Tl₂RuCl₂Br₄(110) surface in C2/m, thickness t = 22.6 Å; DFT (PBEsol); magnetization M 0.22 μB per atom
YNbSn(100) surface in P4/nmm, thickness t = 8.3 Å; hybrid DFT (HSE06) (remark: doubtful: it includes the strain energy of another functional's geometry); surface energy γ 1.52 J/m^2